DFT results

Pt(110)/YScO3(100) by r2SCAN+rVV10 with HSE06 band edges (remark: this method failed a lab check: a barrier's change between two metals on one substrate) -> Schottky barrier height for electrons 3.59 eV, Schottky barrier height for holes 2.71 eV